Calculated properties

monoclinic Cd<sub>2</sub>Fe<sub>3</sub>O<sub>8</sub> (space group C2, No. 5)
functional: r²SCAN+U
electron DOS effective mass: 2.5 m0
conduction-band effective DOS at 300 K: 1e+20 cm⁻³
E(next same-spin CB) − E(lowest CB): 0.55 eV
opposite-spin CB edge relative to the overall CB minimum: 1.01 eV
hole effective mass m<sub>h</sub>*: 5.2 m0
m*<sub>DOS</sub>,h: 5.9 m0

monoclinic Sr2OIBr (space group C2/m, monoclinic)
functional: r²SCAN+rVV10
electron DOS effective mass: 0.38 m0
conduction-band effective DOS at 300 K: 5.8e+18 cm⁻³
energy separation between the two lowest conduction bands: 0.23 eV
hole effective mass m<sub>h</sub>*: 5.2 m0
m*<sub>DOS</sub>,h: 12 m0
effective density of states in the valence band at 300 K: 9.9e+20 cm⁻³

rhombohedral TmEr3Na4Se8 (space group R-3m, rhombohedral)
functional: r²SCAN+rVV10
electron DOS effective mass: 1.2 m0
conduction-band effective DOS at 300 K: 3.3e+19 cm⁻³
energy separation between the two lowest conduction bands: 0.00 eV
hole effective mass m<sub>h</sub>*: 0.71 m0
m*<sub>DOS</sub>,h: 1.4 m0
effective density of states in the valence band at 300 K: 4.3e+19 cm⁻³

Tl2RaS2 (space group R-3m)
functional: r²SCAN+rVV10
electron DOS effective mass: 1.6 m0
conduction-band effective DOS at 300 K: 5e+19 cm⁻³
energy separation between the two lowest conduction bands: 0.57 eV
hole effective mass m<sub>h</sub>*: 0.45 m0
m*<sub>DOS</sub>,h: 0.44 m0
effective density of states in the valence band at 300 K: 7.2e+18 cm⁻³

B4PoO8 (space group C2/c)
functional: r2SCAN
electron DOS effective mass: 6.6 m0
conduction-band effective DOS at 300 K: 4.2e+20 cm⁻³
energy separation between the two lowest conduction bands: 0.00 eV
hole effective mass m<sub>h</sub>*: 3.3 m0
m*<sub>DOS</sub>,h: 4.2 m0
effective density of states in the valence band at 300 K: 2.1e+20 cm⁻³

Sb3SeBr7 (space group P3m1)
functional: r²SCAN+rVV10
electron DOS effective mass: 0.64 m0
conduction-band effective DOS at 300 K: 1.3e+19 cm⁻³
energy separation between the two lowest conduction bands: 0.51 eV
hole effective mass m<sub>h</sub>*: 2.6 m0
m*<sub>DOS</sub>,h: 8.0 m0
effective density of states in the valence band at 300 K: 5.7e+20 cm⁻³

(C6H12N10)Cl2 (space group P-1)
functional: r²SCAN+rVV10
electron DOS effective mass: 4.6 m0
conduction-band effective DOS at 300 K: 2.5e+20 cm⁻³
energy separation between the two lowest conduction bands: 2.72 eV
hole effective mass m<sub>h</sub>*: 12 m0
m*<sub>DOS</sub>,h: 14 m0
effective density of states in the valence band at 300 K: 1.3e+21 cm⁻³

orthorhombic CaGdCuTe<sub>3</sub> (space group Cmcm, No. 63)
functional: r²SCAN+rVV10
electron DOS effective mass: 1.2 m0
conduction-band effective DOS at 300 K: 3.4e+19 cm⁻³
E(next same-spin CB) − E(lowest CB): 0.41 eV
hole effective mass m<sub>h</sub>*: 0.64 m0
m*<sub>DOS</sub>,h: 0.79 m0
effective density of states in the valence band at 300 K: 1.8e+19 cm⁻³

triclinic SrB<sub>4</sub>O<sub>6</sub>F<sub>2</sub> (space group P-1, No. 2)
functional: r2SCAN
electron DOS effective mass: 0.65 m0
conduction-band effective DOS at 300 K: 1.3e+19 cm⁻³
energy separation between the two lowest conduction bands: 1.46 eV
hole effective mass m<sub>h</sub>*: 18 m0
m*<sub>DOS</sub>,h: 19 m0
effective density of states in the valence band at 300 K: 2.1e+21 cm⁻³

cubic Ra<sub>2</sub>PtThO<sub>6</sub> (space group Fm-3m, No. 225)
functional: r2SCAN
electron DOS effective mass: 4.1 m0
conduction-band effective DOS at 300 K: 2.1e+20 cm⁻³
energy separation between the two lowest conduction bands: 0.00 eV
hole effective mass m<sub>h</sub>*: 2.5 m0
m*<sub>DOS</sub>,h: 11 m0
effective density of states in the valence band at 300 K: 8.8e+20 cm⁻³

Bi2FeTiO6 (space group P1)
functional: r²SCAN+U
electron DOS effective mass: 1.0 m0
conduction-band effective DOS at 300 K: 2.5e+19 cm⁻³
E(next same-spin CB) − E(lowest CB): 0.09 eV
hole effective mass m<sub>h</sub>*: 11 m0
m*<sub>DOS</sub>,h: 9.5 m0
effective density of states in the valence band at 300 K: 7.4e+20 cm⁻³

rhombohedral RbAuF<sub>6</sub> (space group R-3, No. 148)
functional: r2SCAN
electron DOS effective mass: 25 m0
conduction-band effective DOS at 300 K: 3.1e+21 cm⁻³
energy separation between the two lowest conduction bands: 0.00 eV
hole effective mass m<sub>h</sub>*: 6.0 m0
m*<sub>DOS</sub>,h: 12 m0
effective density of states in the valence band at 300 K: 1e+21 cm⁻³

3R-AgCoO<sub>2</sub>
functional: r²SCAN+U
electron DOS effective mass: 2.3 m0
conduction-band effective DOS at 300 K: 8.9e+19 cm⁻³
energy separation between the two lowest conduction bands: 1.61 eV
hole effective mass m<sub>h</sub>*: 2.5 m0
m*<sub>DOS</sub>,h: 13 m0
effective density of states in the valence band at 300 K: 1.2e+21 cm⁻³

trigonal K<sub>2</sub>BaO<sub>2</sub> (space group P-3m1, No. 164)
functional: r²SCAN+rVV10
electron DOS effective mass: 0.45 m0
conduction-band effective DOS at 300 K: 7.5e+18 cm⁻³
energy separation between the two lowest conduction bands: 2.42 eV
hole effective mass m<sub>h</sub>*: 5.7 m0
m*<sub>DOS</sub>,h: 11 m0
effective density of states in the valence band at 300 K: 8.9e+20 cm⁻³

tetragonal RbPdPSe<sub>4</sub> (space group I4/mcm, No. 140)
functional: r²SCAN+rVV10
electron DOS effective mass: 1.2 m0
conduction-band effective DOS at 300 K: 3.2e+19 cm⁻³
energy separation between the two lowest conduction bands: 0.50 eV
hole effective mass m<sub>h</sub>*: 1.9 m0
m*<sub>DOS</sub>,h: 1.9 m0
effective density of states in the valence band at 300 K: 6.5e+19 cm⁻³

orthorhombic RaAg<sub>2</sub>GeSe<sub>4</sub> (space group I222, No. 23)
functional: r²SCAN+rVV10
electron DOS effective mass: 0.49 m0
conduction-band effective DOS at 300 K: 8.5e+18 cm⁻³
energy separation between the two lowest conduction bands: 1.75 eV
hole effective mass m<sub>h</sub>*: 0.40 m0
m*<sub>DOS</sub>,h: 0.40 m0
effective density of states in the valence band at 300 K: 6.3e+18 cm⁻³

monoclinic Pb<sub>2</sub>InBr<sub>5</sub> (space group P2<sub>1</sub>/c, No. 14)
functional: r²SCAN+rVV10
electron DOS effective mass: 0.79 m0
conduction-band effective DOS at 300 K: 1.8e+19 cm⁻³
energy separation between the two lowest conduction bands: 0.07 eV
hole effective mass m<sub>h</sub>*: 1.0 m0
m*<sub>DOS</sub>,h: 1.0 m0
effective density of states in the valence band at 300 K: 2.5e+19 cm⁻³

orthorhombic NaLiCdBr<sub>4</sub> (space group Imma, No. 74)
functional: r²SCAN+rVV10
electron DOS effective mass: 0.36 m0
conduction-band effective DOS at 300 K: 5.4e+18 cm⁻³
energy separation between the two lowest conduction bands: 0.35 eV
hole effective mass m<sub>h</sub>*: 3.5 m0
m*<sub>DOS</sub>,h: 5.0 m0
effective density of states in the valence band at 300 K: 2.8e+20 cm⁻³

monoclinic C<sub>14</sub>H<sub>9</sub>N<sub>3</sub>O<sub>3</sub> (space group P2<sub>1</sub>, No. 4)
functional: r²SCAN+rVV10
electron DOS effective mass: 7.4 m0
conduction-band effective DOS at 300 K: 5e+20 cm⁻³
energy separation between the two lowest conduction bands: 0.00 eV
hole effective mass m<sub>h</sub>*: 19 m0
m*<sub>DOS</sub>,h: 14 m0
effective density of states in the valence band at 300 K: 1.4e+21 cm⁻³

triclinic BaMo(BO<sub>3</sub>)<sub>2</sub> (space group P-1, No. 2)
functional: r²SCAN+U
electron DOS effective mass: 5.0 m0
conduction-band effective DOS at 300 K: 2.8e+20 cm⁻³
E(next same-spin CB) − E(lowest CB): 1.12 eV
hole effective mass m<sub>h</sub>*: 5.9 m0
m*<sub>DOS</sub>,h: 11 m0
effective density of states in the valence band at 300 K: 9.2e+20 cm⁻³

monoclinic RbFeInF<sub>6</sub> (space group C2, No. 5)
functional: r²SCAN+U
electron DOS effective mass: 0.41 m0
conduction-band effective DOS at 300 K: 6.5e+18 cm⁻³
E(next same-spin CB) − E(lowest CB): 3.94 eV
opposite-spin CB edge relative to the overall CB minimum: 0.13 eV
m*<sub>DOS</sub>,h: 26 m0
effective density of states in the valence band at 300 K: 3.4e+21 cm⁻³

orthorhombic MgCdPu<sub>2</sub>O<sub>8</sub> (space group Cmmm, No. 65)
functional: r2SCAN
electron DOS effective mass: 14 m0
conduction-band effective DOS at 300 K: 1.3e+21 cm⁻³
E(next same-spin CB) − E(lowest CB): 0.04 eV
hole effective mass m<sub>h</sub>*: 3.8 m0
m*<sub>DOS</sub>,h: 8.1 m0
effective density of states in the valence band at 300 K: 5.8e+20 cm⁻³

KBiGeO4 (space group P21/m)
functional: r2SCAN
electron DOS effective mass: 2.3 m0
conduction-band effective DOS at 300 K: 8.7e+19 cm⁻³
energy separation between the two lowest conduction bands: 0.00 eV
hole effective mass m<sub>h</sub>*: 3.8 m0
m*<sub>DOS</sub>,h: 9.0 m0
effective density of states in the valence band at 300 K: 6.7e+20 cm⁻³

tetragonal Mn<sub>2</sub>IrS<sub>4</sub> (space group P4<sub>1</sub>22, No. 91)
functional: r2SCAN
electron DOS effective mass: 2.3 m0
conduction-band effective DOS at 300 K: 8.9e+19 cm⁻³
E(next same-spin CB) − E(lowest CB): 0.00 eV
hole effective mass m<sub>h</sub>*: 5.2 m0
m*<sub>DOS</sub>,h: 8.2 m0
effective density of states in the valence band at 300 K: 5.9e+20 cm⁻³

orthorhombic C<sub>7</sub>H<sub>9</sub>N (space group Fdd2, No. 43)
functional: r²SCAN+rVV10
electron DOS effective mass: 5.6 m0
conduction-band effective DOS at 300 K: 3.4e+20 cm⁻³
energy separation between the two lowest conduction bands: 0.00 eV
hole effective mass m<sub>h</sub>*: 3.8 m0
m*<sub>DOS</sub>,h: 14 m0
effective density of states in the valence band at 300 K: 1.3e+21 cm⁻³

C28H16Cd2N4O8 (space group P-1)
functional: r²SCAN+rVV10
electron DOS effective mass: 4.3 m0
conduction-band effective DOS at 300 K: 2.3e+20 cm⁻³
energy separation between the two lowest conduction bands: 0.30 eV
hole effective mass m<sub>h</sub>*: 7.1 m0
m*<sub>DOS</sub>,h: 9.3 m0
effective density of states in the valence band at 300 K: 7.2e+20 cm⁻³

LaFe12O19 (space group P63/mmc)
functional: r²SCAN+U
electron DOS effective mass: 2.2 m0
conduction-band effective DOS at 300 K: 7.9e+19 cm⁻³
E(next same-spin CB) − E(lowest CB): 0.00 eV
opposite-spin CB edge relative to the overall CB minimum: 0.53 eV
hole effective mass m<sub>h</sub>*: 14 m0
m*<sub>DOS</sub>,h: 8.5 m0

rhombohedral SrIn<sub>2</sub>P<sub>2</sub> (space group R-3m, No. 166)
functional: r²SCAN+rVV10
electron DOS effective mass: 0.11 m0
conduction-band effective DOS at 300 K: 9e+17 cm⁻³
energy separation between the two lowest conduction bands: 0.91 eV
hole effective mass m<sub>h</sub>*: 0.19 m0
m*<sub>DOS</sub>,h: 0.30 m0
effective density of states in the valence band at 300 K: 4.1e+18 cm⁻³

tetragonal V<sub>3</sub>O<sub>6</sub>(AsO<sub>4</sub>) (space group P-4m2, No. 115)
functional: r²SCAN+rVV10
electron DOS effective mass: 7.4 m0
conduction-band effective DOS at 300 K: 5e+20 cm⁻³
energy separation between the two lowest conduction bands: 0.27 eV
hole effective mass m<sub>h</sub>*: 2.0 m0
m*<sub>DOS</sub>,h: 2.1 m0
effective density of states in the valence band at 300 K: 7.4e+19 cm⁻³

cubic Sr<sub>2</sub>BiNbO<sub>6</sub> (space group Pn-3, No. 201)
functional: r2SCAN
electron DOS effective mass: 2.3 m0
conduction-band effective DOS at 300 K: 8.8e+19 cm⁻³
energy separation between the two lowest conduction bands: 0.00 eV
hole effective mass m<sub>h</sub>*: 0.61 m0
m*<sub>DOS</sub>,h: 0.66 m0
effective density of states in the valence band at 300 K: 1.3e+19 cm⁻³

Cs2ThBr2Cl4 (space group C2/m)
functional: r²SCAN+rVV10
electron DOS effective mass: 18 m0
conduction-band effective DOS at 300 K: 2e+21 cm⁻³
energy separation between the two lowest conduction bands: 0.09 eV
hole effective mass m<sub>h</sub>*: 4.5 m0
m*<sub>DOS</sub>,h: 9.8 m0
effective density of states in the valence band at 300 K: 7.7e+20 cm⁻³

monoclinic AgCO<sub>3</sub> (space group C2/c, No. 15)
functional: r2SCAN
electron DOS effective mass: 19 m0
conduction-band effective DOS at 300 K: 2e+21 cm⁻³
E(next same-spin CB) − E(lowest CB): 0.00 eV
hole effective mass m<sub>h</sub>*: 1.6 m0
m*<sub>DOS</sub>,h: 5.4 m0
effective density of states in the valence band at 300 K: 3.2e+20 cm⁻³